{"formula": "SrP (10-10)/monoclinic BiVO4 (11-1) interface", "xc": "r²SCAN+rVV10", "work of separation per unit area [J/m^2]": 1.08, "shortest nearest-neighbor distance across the interface [Å]": 2.46, "interface dipole potential [eV]": -1.00}
{"formula": "GaAs0.3125Sb0.6875/GaSb on GaAs0.3125Sb0.6875(001)", "xc": "HSE06 + SOC", "electron barrier from GaAs0.3125Sb0.6875 into GaSb [eV]": 0.342, "hole barrier from GaAs0.3125Sb0.6875 into GaSb [eV]": -0.246, "computed band gap Eg of GaAs0.3125Sb0.6875 [eV]": 0.605, "computed band gap Eg of GaSb [eV]": 0.701}